Simulation summary

Compound	Space group	System	Method	Remark	Volume [Å³/atom]
CuSnO3	Pca21	-	MACE-MPA-0 (machine-learned potential)	-	11.3
Ba2ZrTiO6	P4mm	-2% [100] uniaxial strain	rigid-ion Morse (force field)	doubtful	13.6
RbMg4ScAs4	P2/m	+2% (001) biaxial strain	DFT-PBEsol	-	23.9
YLuAl2O6	P-3m1	-	DFT-PBE	-	11.8